Computed values

HSE06 gives orthorhombic YLuAu6 in Pmm2, #25 (+1.5% [001] uniaxial strain, lateral dimensions fixed) an electronic density of states near the Fermi level (within about 0.2 eV) of 0.296 states/eV per atom, a ΔE vs. the undeformed cell of 2.550 meV per atom and a stress along the uniaxial loading direction (positive for tension) of 2.671 GPa.

HSE06 predicts that tetragonal In2S2Se in I4_1md, #109 has a calculated smallest direct gap of 2.740 eV.

r2SCAN predicts that rhombohedral Cs3TeO3F3 in R3, #146 has a G_Hill of 12.52 GPa, a VRH Young's modulus of 33.37 GPa, a single-crystal elastic constant C11 of 50.00 GPa, a single-crystal elastic constant C12 of 25.89 GPa and a single-crystal elastic constant C13 of 27.36 GPa.

DD-r2SCANH predicts that triclinic C4H4N2O3 in P-1, #2 (under 1.5 GPa) has a calculated smallest direct gap of 5.245 eV.